Simulation summary

the reaction Sc(C2H4)Br2* → ScBr2* + C2H4* on Al/Sc-terminated Al3Sc(111)
functional: harmonic transition-state theory on RPBE//rev-vdW-DF2
log10 k$_{fwd}$ (s⁻¹) at 200 °C: 11.0
log10 k$_{fwd}$ (s⁻¹) at 300 °C: 11.6
log10 k$_{fwd}$ (s⁻¹) at 400 °C: 12.1
log10(k$_{rev}$/s⁻¹) at 300 °C, per site at unit coverages: 11.9

CH$_2$NH$_2$* dissociation to CH$_2$NH* + H* on Ni-terminated δ-Ni$_2$Si(100) (cell axes ordered b < a < c)
functional: harmonic transition-state theory on r2SCAN+rVV10//rev-vdW-DF2
remark: the same calculation in rev-vdW-DF2 missed its lab check on barriers
log10 k$_{fwd}$ (s⁻¹) at 200 °C: 3.5
log10 k$_{fwd}$ (s⁻¹) at 300 °C: 5.4
log10 k$_{fwd}$ (s⁻¹) at 400 °C: 6.7
log10(k$_{rev}$/s⁻¹) at 300 °C, per site at unit coverages: 5.0

the reaction RuO3* → RuO2* + O* on Ru(10-15)
functional: harmonic transition-state theory on optB88-vdW//rev-vdW-DF2
remark: the same calculation in rev-vdW-DF2 missed its lab check on barriers; the barrier may be too low, as DFT didn't follow the whole path
log10 k$_{fwd}$ (s⁻¹) at 200 °C: 11.3
log10 k$_{fwd}$ (s⁻¹) at 300 °C: 11.6
log10 k$_{fwd}$ (s⁻¹) at 400 °C: 11.8
log10(k$_{rev}$/s⁻¹) at 300 °C, per site at unit coverages: 3.2
log10 of the probability of reaction per surface impingement from the gas at 300 °C: 0.0

TiF$_3$* → TiF$_2$* + F* on the Si-terminated C54-TiSi$_2$(111) surface
functional: harmonic transition-state theory on RPBE//rev-vdW-DF2
remark: the saddle has no imaginary mode on a rigid slab
log10 k$_{fwd}$ (s⁻¹) at 200 °C: 5.8
log10 k$_{fwd}$ (s⁻¹) at 300 °C: 7.0
log10 k$_{fwd}$ (s⁻¹) at 400 °C: 7.8
log10(k$_{rev}$/s⁻¹) at 300 °C, per site at unit coverages: 9.4